Computed values

crystal; space group; case; functional; remark; result
gas-phase reaction TaI5 → TaI4 + I; -; -; a collision-limit estimate on CCSD(T)//PBE0-D3(BJ) with Lindemann falloff; not checked against measurements; decadic logarithm of the maximum rate coefficient in s⁻¹ at 300 °C in 100 Pa of N2 -0.3
amorphous In-Ga-Zn oxide (In:Ga:Zn = 3:1:1); -; "O atom (bonded to 3 In and 1 Ga; 3.03 Å from the defect) at interstitial H (charge -1; as H on metal; nearest metals In at 1.8 Å, Zn at 1.9 Å, Ga at 2.7 Å, In at 2.9 Å and In at 3.3 Å)"; LAK on r2SCAN geometries; "such values missed their lab check; a learned potential made the glass; usually not the lowest form at this charge; the sign means little, as η is near 1"; C_Q(¹⁷O) -1.95 MHz
L12 Al3Lu(111) with a flat, clean surface; -; slab supercell with a 120 Å² surface area per side; LAK + Boltzmann transport; the same calculation in r2SCAN missed its lab check on pure metals; "diffuse scattering fraction 1 - p (0 for specular scattering) 0.643; resistivity increase due to surface scattering times film thickness, per surface, for thick films 14.22 μΩ cm nm; pre-relaxation diffuseness 1 - p of electron scattering (0 if perfectly specular) 0.665; surface-scattering contribution to the resistivity–thickness product per surface, thick-film limit, for fully diffuse scattering (p = 0) 22.10 μΩ cm nm"
Ca-Zr co-doped wurtzite AlN with 16.7% Ca and 16.7% Zr on the cation sites; -; zero stress, one Al32Ca8Zr8N48 special quasirandom structure (SQS), single-domain; GGA-PBEsol; not checked against measurements; "piezoelectric constant e33 1.93 C m⁻²; piezoelectric constant e31 -0.75 C m⁻²; piezoelectric constant e15 -0.34 C m⁻²; effective e31 of a clamped film -1.85 C m⁻²"
H-precovered GaN(0001); -; reaction InCH3(g) → InCH3* (adsorption of a growth species), H adatoms at 0.75 per surface atom, 1.05 nm² cell; ωB97M-V//r2SCAN+rVV10; not checked against measurements; Ead (< 0 for a bound adsorbate) -2.21 eV
substitutional Mn on Si sites at the (112)[1-10] symmetric tilt grain boundary of C11b-MoSi2; -; solute in place of a boundary-plane Si atom, 1 per 0.82 nm²; r²SCAN; "not checked against measurements; the solute relaxes over 1 Å off that site"; segregation energy from substitutional solution in the MoSi2 bulk (negative when the solute is bound) -0.67 eV
In-Zn-O in the amorphous phase (In:Zn at. ratio 2:1); -; "In atom (bonded to 5 O; 3.77 Å from the defect) at interstitial H (charge -1; as H on metal; nearest metals In at 1.8 Å, In at 1.9 Å, Zn at 2.9 Å, In at 3.0 Å and Zn at 3.4 Å)"; r²SCAN; "not checked against measurements; a learned potential made the glass; usually not the lowest form at this charge; without the cell's charged background, about 0.2 eV higher per unit of positive charge; with the core hole its sign may differ"; "In 1s BE shift (initial state only) vs. mean In BE of the defect-free film -0.05 eV; change in the atom's initial-state In 1s binding energy on introducing the defect 0.03 eV"
gaseous NI; -; name: nitrogen monoiodide; r2SCAN-D4//ωB97X-D3(BJ); not checked against measurements; "ionization energy without geometry relaxation 9.91 eV; adiabatic ionization potential 9.89 eV; electron affinity at the fixed neutral geometry 0.91 eV; adiabatic EA (anion relaxes to weakly associated fragments) 1.36 eV; vertical photodetachment energy of the anion (loosely associated fragments) 3.00 eV"
pristine (100) facet of Cu; -; ordered monolayer of the thiol C12H10S (R-SH → RS* + ½ H2, R = biphenyl-4-yl), 5.26 molecules/nm², 2 per cell; rev-vdW-DF2; without the metal adatoms that real thiolates bind; "avg. no. of bonds to substrate 4 per molecule; average S–Cu bond length (molecule–surface) 2.34 Å"
La1 Sn1; Cmcm; r²SCAN meta-GGA geometry, axes labelled b, a, c from longest to shortest; HSE; -; "product of bulk resistivity and electron mean free path for current along a, with constant mean free path 89.0 ×10⁻¹⁶ Ω m²; resistivity–mean free path product for transport along b, constant-λ approximation 40.6 ×10⁻¹⁶ Ω m²; product of bulk resistivity and electron mean free path for current along c, with constant mean free path 10.9 ×10⁻¹⁶ Ω m²; constant-mean-free-path ρλ (harmonic mean over the three principal axes) 23.4 ×10⁻¹⁶ Ω m²"
ferroelectric LiNbO3; R3c; Sb on Nb's site, with the pure elements as reservoirs; HSE; "a hybrid suits this metal reservoir poorly; not checked against measurements"; "ΔHf (EF = E_VBM + Eg/2) 4.97 eV; preferred defect charge q with the electron chemical potential at mid-gap 0.00 e; defect formation energy of the 0 charge state for EF at the valence band edge 4.97 eV"
the gas-phase dissociation CaF → Ca + F; -; -; r2SCAN-D4//ωB97X-D3(BJ); not checked against measurements; bond cleavage energy at 0 K 5.90 eV